{"formula": "Co₄Ba₄SiGe₃", "sg": "I4mm, no. 107", "xc": "SOGGA", "remark": "doubtful: it includes the strain energy of another functional's geometry", "enthalpy of mixing ΔH_mix from the P4/nmm end members BaCoSi and BaCoGe [meV/atom]": 0.061}